First-principles data

[PBEsol ΔSCF on r2SCAN+rVV10 geometries] amorphous SiO2 after drying, with 1.4 free OH/nm² and exposed, strained Si centers, surface Si atom (bonded to H and 3 O; 1.5 Å below the adsorbate-free surface's top heavy atom) beside reacted SiH4 (split into SiH3 (on O) and H (on Si)), areal coverage of 0.69 per square nanometer (remark: its lab check passed, but had no case like this; one small patch, and a learned potential made the glass; the surface is metastable, as it has a lower form; other products may be lower): binding energy E_b of the silicon 2p3/2 level with respect to the vacuum level of the surface without adsorbates (calibrated to one measured line) = 108.47 eV, Si 2p3/2 chemical shift referenced to the substrate's own Si 2p3/2 line = -0.10 eV
[PBEsol ΔSCF on r2SCAN+rVV10 geometries] amorphous HfO2 surface at a coverage of 6.7 OH per nm², Si atom (bonded to 2 N and 2 C) of intact adsorbed SiMe2(NMe2)2, areal coverage of 0.84 per square nanometer (remark: its lab check passed, but had no case like this; one small patch, and a learned potential made the glass): binding energy E_b of the silicon 2p3/2 level with respect to the vacuum level of the surface without adsorbates (calibrated to one measured line) = 105.46 eV
[PBEsol ΔSCF on r2SCAN+rVV10 geometries] clean (100) surface of silicon with p(2×2) ordering of buckled dimers, surface Si atom (bonded to 3 Si, and to O of the adsorbate; 0.3 Å below the adsorbate-free surface's top heavy atom) beside reacted SOCl2 (split into OS (on Si) and 2 × Cl (on Si)), areal coverage of 0.85 per square nanometer (remark: its lab check passed, but had no case like this; other products may be lower): binding energy E_b of the silicon 2p3/2 level with respect to the vacuum level of the surface without adsorbates (calibrated to one measured line) = 105.10 eV, Si 2p3/2 chemical shift referenced to the substrate's own Si 2p3/2 line = 0.75 eV
[PBEsol ΔSCF on r2SCAN+rVV10 geometries] H:Si0.5Ge0.5(100)-(2×1) with both atoms of every dimer singly H-terminated, surface Si atom (bonded to H and 2 Ge, and to Cl of the adsorbate; 0.8 Å above the adsorbate-free surface's top heavy atom) beside reacted ClF3 (split into Cl (on Si) and 3 × F (on Si)), areal coverage of 0.82 per square nanometer (remark: one random arrangement of the alloy; other products may be lower): binding energy E_b of the silicon 2p3/2 level with respect to the vacuum level of the surface without adsorbates (calibrated to one measured line) = 105.00 eV, Si 2p3/2 chemical shift referenced to the substrate's own Si 2p3/2 line = 0.92 eV
[r2SCAN ΔSCF on r2SCAN+rVV10 geometries] amorphous Al2O3 surface at a coverage of 7.2 OH per nm², Si atom (bonded to 2 F, and to O of the surface) of intact adsorbed SiF2, areal coverage of 0.90 per square nanometer (remark: its lab check passed, but had no case like this; one small patch, and a learned potential made the glass; the surface is metastable, as it has a lower form; a bond of the surface opens): binding energy E_b of the silicon 2p3/2 level with respect to the vacuum level of the surface without adsorbates (calibrated to one measured line) = 107.16 eV
[RPBE ΔSCF on r2SCAN+rVV10 geometries] bare TiSi2 (001) substrate (C54 phase), surface Si atom (bonded to 3 Si and 4 Ti, and to O of the adsorbate; level with the adsorbate-free surface's top heavy atom) beside intact adsorbed CF3COOH, areal coverage of 0.64 per square nanometer (remark: its lab check passed, but had no case like this; the thin slab distorts; the surface is metastable, as it has a lower form): Si 2p3/2 core-level binding energy relative to E_F (calibrated against one experimental peak) = 99.87 eV, Si 2p3/2 chemical shift referenced to the substrate's own Si 2p3/2 line = 0.79 eV
[r2SCAN ΔSCF on r2SCAN+rVV10 geometries] pristine (010) facet of Pnma NiSi (smallest lattice constant b), surface Si atom (bonded to 4 Ni and Si, and to C of the adsorbate; 0.1 Å above the adsorbate-free surface's top heavy atom; one of 2 alike) beside intact adsorbed thiophene, areal coverage of 0.89 per square nanometer (remark: its lab check passed, but had no case like this; the thin slab distorts; the surface is metastable, as it has a lower form): Si 2p3/2 core-level binding energy relative to E_F (calibrated against one experimental peak) = 99.35 eV, Si 2p3/2 chemical shift referenced to the substrate's own Si 2p3/2 line = -0.21 eV, initial-state contribution to the Si 2p3/2 core-level shift relative to the substrate peak = -0.31 eV, relaxation contribution to the Si 2p3/2 chemical shift with respect to the substrate peak = 0.10 eV
[RPBE ΔSCF on r2SCAN+rVV10 geometries] bare Ir(111), Si atom (in C3H9Si; bonded to 3 C, and to Ir of the surface) of the adsorbed product of the step SiHMe3 → SiMe3* + H*, coverage 0.98 per nm² (remark: its lab check passed, but had no case like this; the product may have lower forms): Si 2p3/2 core-level binding energy relative to E_F (calibrated against one experimental peak) = 98.89 eV
[HSE06 ΔSCF on r2SCAN+rVV10 geometries] gaseous tetramethylsilane (SiMe4), Si atom (bonded to 4 C), isolated molecule: Si 2p3/2 core-electron binding energy (CEBE) relative to vacuum after calibration to a single measured line = 105.72 eV, shift in Si 2p3/2 core ionisation energy relative to silicon attached to 4 H in SiH4 gas = -1.38 eV
[r2SCAN ΔSCF on r2SCAN+rVV10 geometries] non-crystalline Si3N4 functionalized with NH2 at 4.3 groups/nm² and NH at 4.3 groups/nm², surface Si atom (bonded to 3 N, and to O of the adsorbate; 1.4 Å below the adsorbate-free surface's top heavy atom) beside intact adsorbed RuO4, areal coverage of 0.86 per square nanometer (remark: its lab check passed, but had no case like this; one small patch, and a learned potential made the glass; the surface is metastable, as it has a lower form; a bond of the surface opens): binding energy E_b of the silicon 2p3/2 level with respect to the vacuum level of the surface without adsorbates (calibrated to one measured line) = 105.64 eV, Si 2p3/2 chemical shift referenced to the substrate's own Si 2p3/2 line = 0.41 eV, initial-state contribution to the Si 2p3/2 core-level shift relative to the substrate peak = 0.14 eV, relaxation contribution to the Si 2p3/2 chemical shift with respect to the substrate peak = 0.27 eV
[PBEsol ΔSCF on r2SCAN+rVV10 geometries] clean amorphous InGaZnO4 surface, Si atom (bonded to N and 3 C) of intact adsorbed SiMe3(NMe2), areal coverage of 0.86 per square nanometer (remark: its lab check passed, but had no case like this; one small patch, and a learned potential made the glass): binding energy E_b of the silicon 2p3/2 level with respect to the vacuum level of the surface without adsorbates (calibrated to one measured line) = 106.65 eV
[RPBE ΔSCF on r2SCAN+rVV10 geometries] Ru(0001), with a quarter layer of O in hcp hollows (2×2), Si atom (bonded to 2 C and 2 Cl) of intact adsorbed SiMe2Cl2, coverage 0.99 per nm² (remark: its lab check passed, but had no case like this; at best metastable, as a reacted form is lower): Si 2p3/2 core-level binding energy relative to E_F (calibrated against one experimental peak) = 101.87 eV
[PBEsol ΔSCF on r2SCAN+rVV10 geometries] clean CoSi2(111) surface with Si–Co–Si trilayer termination, surface Si atom (bonded to 3 Co, and to O of the adsorbate; level with the adsorbate-free surface's top heavy atom) beside intact adsorbed NO, areal coverage of 0.91 per square nanometer (remark: its lab check passed, but had no case like this): Si 2p3/2 core-level binding energy relative to E_F (calibrated against one experimental peak) = 99.66 eV, Si 2p3/2 chemical shift referenced to the substrate's own Si 2p3/2 line = 0.09 eV
[r2SCAN ΔSCF on r2SCAN+rVV10 geometries] bare RuAl(110), Si atom (bonded to N and 3 C; one of 2 alike) of intact adsorbed SiMe3(NHSiMe3), coverage 1.00 per nm² (remark: its lab check passed, but had no case like this; at best metastable, as a reacted form is lower; the hole is probably overscreened in this small cell): Si 2p3/2 core-level binding energy relative to E_F (calibrated against one experimental peak) = 100.74 eV
[RPBE ΔSCF on r2SCAN+rVV10 geometries] clean W(110) surface, Si atom (bonded to 4 F, and to W of the surface) of intact adsorbed SiF4, areal coverage of 0.88 per square nanometer (remark: its lab check passed, but had no case like this; partly dissociated, with a bond stretched by over 18%; at best metastable, as a reacted form is lower): Si 2p3/2 core-level binding energy relative to E_F (calibrated against one experimental peak) = 101.89 eV
[r2SCAN ΔSCF on r2SCAN+rVV10 geometries] bare, unpassivated (110) NiAl, Si atom (bonded to 2 H, and to 2 Ni of the surface) of intact adsorbed SiH4, areal coverage of 1.08 per square nanometer (remark: its lab check passed, but had no case like this; partly dissociated, with a bond stretched by over 18%): Si 2p3/2 core-level binding energy relative to E_F (calibrated against one experimental peak) = 100.16 eV